Calculated properties

[r2SCAN+U] Cu2Ca3O4Cl2 [No. 139]: hull distance = 0.0 meV/atom, density ρ = 3.99 g/cm³
[DFT (r2SCAN)] Co3Ge2 [No. 187]: interband part of Im ε(ω) at a photon energy of 3 eV = 13, interband part of Im ε(ω) at a photon energy of 5 eV = 13
[DFT (r2SCAN)] V6SiP [No. 200]: interband part of Im ε(ω) at a photon energy of 0.5 eV = 72, interband part of Im ε(ω) at a photon energy of 0.75 eV = 51, interband part of Im ε(ω) at a photon energy of 1 eV = 45, interband part of Im ε(ω) at a photon energy of 1.25 eV = 54, interband part of Im ε(ω) at a photon energy of 1.5 eV = 35, interband part of Im ε(ω) at a photon energy of 2 eV = 33
[DFT (r2SCAN)] AlCr4V [No. 123]: cell volume per atom = 13.3 Å³ per atom
[DFT (r2SCAN)] Ba3WO6 [P1]: ∂E_g/∂p = 10.9 meV/GPa, theoretical band gap volume deformation potential = -1.03 eV, theoretical logarithmic volume derivative of the minimum direct bandgap = -1.05 eV, bulk modulus (K) = 94.7 GPa
[DFT (r2SCAN)] InSc3S [No. 62]: Sc 3d contribution to N(E_F) in states per eV per Sc atom = 0.86, In 5s contribution to N(E_F) in states per eV per In atom = 0.009, In 5p contribution to N(E_F) in states per eV per In atom = 0.16, S 3p contribution to N(E_F) in states per eV per S atom = 0.035
[DFT (r2SCAN)] Sc8CuC4 [I4/m]: Sc–C nearest-neighbor distance = 2.25 Å, Sc–Cu nearest-neighbor distance = 3.16 Å
[DFT (r2SCAN)] Sr2CaPd4As3 [P-4m2]: ħω_p (intraband, unscreened) = 2.85 eV, position of the lowest plasmon resonance = 13.40 eV, absorptance averaged over the solar spectrum in the opaque limit = 55 %, VLT (10 nm film) = 44 %, hyperbolic bandwidth = 0.00 eV, mean imaginary dielectric constant ε₂ due to interband transitions at wavelengths of 800 to 2500 nm = 18
[DFT (r2SCAN)] MnNiK2S4 [No. 70]: cell volume per atom = 24.4 Å³ per atom
[r2SCAN with spin–orbit coupling] CdCs2H2Br6 [No. 12]: valence-band spin-splitting energy = 0.00 meV, spin-splitting coefficient α_VB = 0.00 eV Å, spin splitting Δ_CB = 0.00 meV, SOC-induced spin-splitting parameter α (conduction band) = 0.00 eV Å
[r2SCAN+rVV10] KSb2 [No. 12]: theoretical minimum direct band gap = 0.81 eV, theoretical band gap including spin-orbit coupling = 0.44 eV
[DFT (r2SCAN)] AgPdY [No. 63]: CIELAB lightness = 77, redness (a*) = 3, yellowness (b*) = 18, CIELAB chroma = 19
[DFT (r2SCAN)] RuCoLaP2 [No. 119]: ΔH_f = -1.06 eV per atom
[r2SCAN+rVV10] ZrSc2K2Te6 [No. 12]: m_h* (∥ a) = 0.24 mₑ, m_h* (∥ b) = 0.24 mₑ, out-of-plane hole effective mass (⊥ ab) = 6.5 mₑ
[DFT (r2SCAN)] BaU2O7 [I41/amd]: O 2p orbital occupancy per atom = 4.5, DOS-weighted average of E − E_VBM over occupied O 2p states = -2.21 eV
[DFT (r2SCAN)] Pt4RhLa7 [No. 8]: principal component of the electric field gradient at the rhodium site = -0.70 ×10²¹ V/m², rhodium electric field gradient (EFG) asymmetry parameter = 0.76